{"formula": "GaS", "sg": "R-3m", "case": "germanium substitutional on sulfur, 1 in 14", "xc": "LDA", "remark": "doubtful: it includes the strain energy of another functional's geometry", "energy of substitution [eV]": 3.04}
{"formula": "Ti4GaC2S", "sg": "P-6m2", "case": "Hg substituting for Ga, 1 in 4", "xc": "rev-vdW-DF2", "remark": "doubtful: it includes the strain energy of another functional's geometry", "energy of substitution [eV]": 0.79}
{"formula": "Bi3TeSe3", "sg": "P2_1/m", "case": "molybdenum substitutional on bismuth (next to 4 Se and 2 Te), 1 in 12", "xc": "r2SCAN", "remark": "doubtful", "energy of substitution [eV]": 1.02}
{"formula": "Nb3Ir", "sg": "Pm-3n", "case": "sodium substitutional on niobium, 1 in 24", "xc": "PBEsol", "remark": "doubtful", "energy of substitution [eV]": 3.23}